Computed values

Calculations on a neutral Te vacancy in La5Si2Te (space group Fmmm) (32-atom cell) with PBEsol yield a density of states within about 0.4 eV of the Fermi energy of 1.140 states/eV per atom.
With r²SCAN, we obtain for Hf substituting for Ti (13-fold site) in Ti4Rh3Co (space group P4/mmm) (1 in 16) a substitutional energy of 0.15 eV.
With SevenNet-0 (machine-learned potential), we obtain for Pd₂NiTe₆ (palladium nickel telluride) (space group P-31m, #162) an elastic stiffness c11 of 67.97 GPa, an elastic stiffness c12 of 52.81 GPa, an elastic stiffness c13 of 37.39 GPa, an elastic stiffness c33 of 43.11 GPa and an elastic stiffness c44 of 0.12 GPa.
With r2SCAN+SOC, we obtain for the (001) face of Ta-Al compound Ta₂Al (space group I4₁/amd, #141) (film thickness 12.9 Å) a density of states within about 0.2 eV of the Fermi energy of 0.548 states/eV per atom.
Calculations on neutral Zn_Cd (next to 4 S) in Cd₂Zn₅S₆Se (space group R3m, #160) (42-atom host supercell, chemical potentials taken from the elemental phases) with PET-OMat-S+D3(BJ) (machine-learned potential) yield a formation energy of -0.53 eV.
Calculations on the (100) face of ScNi₂B₂C (space group I4/mmm, #139) (film thickness 5.0 Å) with LDA yield an electron work function of 4.41 eV.
With LDA, we obtain for Sn substituting for Sb in La2YSb2 (space group P4/mbm) (1 in 16) a density of states within about 0.4 eV of the Fermi energy of 0.947 states/eV per atom.
Calculations on neutral Nᵢ in Zr₆NO₂ (space group Pnnm, #58) (36-atom simulation cell) with r²SCAN yield a density of states within about 0.4 eV of the Fermi energy of 0.495 states/eV per atom.
Calculations on Sr₂RuCuO₆ (strontium ruthenium copper oxide) (space group I4/m, #87) with MACE-MPA-0 (machine-learned potential) yield a mean atomic volume of 12.5 A^3/atom.
Calculations on the (110) face of ordered NaCl₀.₈Br₀.₂ (space group C2/m, #12) (film thickness 3.8 Å) with HSE06 yield an E_vac − E_VBM of 7.39 eV.
With r²SCAN, we obtain for Ga_Sn in ZnSnF₆ (zinc tin fluoride) (space group R-3, #148) (1/4 substitution) a unit cell dimension a of 5.079 angstrom, a c of 13.74 angstrom, a mean dopant-site bond length (CN = 6) of 1.905 angstrom and a relative change in volume per atom of -3.657 %.
With r2SCAN+SOC, we obtain for Bi_As in ordered CoAs₀.₂₅Sb₀.₇₅ (space group Pmm2, #25) (1/4 substitution) (remark: doubtful: it includes the strain energy of another functional's geometry) a substitutional energy of 1.08 eV.
Calculations on neutral V_Sn (site 1 of 5) in ordered Sn₀.₃₁₂₅Ge₀.₆₈₇₅ (space group P1, #1) (48-atom simulation cell) with HISS yield a density of states within about 0.4 eV of the Fermi energy of 0.127 states/eV per atom.
With r²SCAN, we obtain for Bi_P in MnP-type WP (space group Pnma, #62) (1/16 substitution) a substitutional energy of 4.33 eV.
Calculations on a (110) film of Ba3Ag5 (about 9 Å thick, with Ca for the outermost Ba) with AM05 yield a density of states within about 0.2 eV of the Fermi energy of 0.464 states/eV per atom.
Calculations on Bi_Te (site 4 of 4) in ordered Cd₀.₃₇₅Zn₀.₆₂₅S₀.₅Te₀.₅ (space group P3m1, #156) (1/12 substitution) with r²SCAN yield a substitutional energy of 1.84 eV.